r2SCAN gives Al-substituted m-phase HfO2 (P21/c) with an Al cation fraction of 6.25% and a compensating O-vacancy fraction of 1.56% (unstressed, disorder represented by a single Hf30Al2O63 quasirandom cell) (remark: not checked against measurements) a shortest pseudocubic lattice parameter of 5.111 Å, a middle pseudocubic lattice parameter of 5.140 Å and a length of the longest pseudocubic cell edge of 5.297 Å.